Formula; Case; Method; Remark; ⁷¹Ga NMR quadrupolar coupling parameter C_Q [MHz]
amorphous InGaZnO4; "Ga atom (bonded to 5 O; 3.18 Å from the defect) at an O vacancy (charge +2; the missing O was bonded to 2 In and 1 Ga; nearest metals Ga at 2.4 Å, In at 2.5 Å, In at 2.5 Å, Ga at 3.0 Å and Zn at 3.1 Å)"; LAK on r2SCAN geometries; "such values missed their lab check; a learned potential made the glass"; 5.2
Ga2O3 (amorphous); Ga atom (bonded to 4 O at 1.82 to 1.88 Å) (the highest in coupling of 3 such), sample 4, generated by quenching, no defect introduced; r2SCAN with semicore states; "such values missed their lab check; a learned potential made the glass"; 15.0